DFT results

With r2SCAN meta-GGA, we obtain for LaRhPt<sub>2</sub> [R-3m, no. 166] a PDOS(E<sub>F</sub>) of lanthanum 5d orbitals per eV per atom of La of 0.38, a PDOS(E<sub>F</sub>) of lanthanum 4f orbitals per eV per atom of La of 0.045, a PDOS(E<sub>F</sub>) of rhodium 4d orbitals per eV per atom of Rh of 0.87 and a PDOS(E<sub>F</sub>) of platinum 5d orbitals per eV per atom of Pt of 0.48.

With r2SCAN meta-GGA, we obtain for Zr<sub>6</sub>Al<sub>2</sub>S [P2<sub>1</sub>/c, no. 14] a PDOS(E<sub>F</sub>) of zirconium 4d orbitals per eV per atom of Zr of 1.08, a PDOS(E<sub>F</sub>) of aluminum 3p orbitals per eV per atom of Al of 0.29 and a PDOS(E<sub>F</sub>) of sulfur 3p orbitals per eV per atom of S of 0.064.